Computed values

When the P_C defect near the polar-face SiO$_2$/4H-SiC interface (3.8 Å inside 4H-SiC from interface 1, SiO$_2$/4H-SiC on the (0001) Si face) is calculated with TASK (remark: one site in one model; one charge is only metastable; the same calculation in HSE06 missed its lab check), the position of the 0/-1 charge transition level relative to the valence-band maximum of 4H-SiC is 3.07 eV.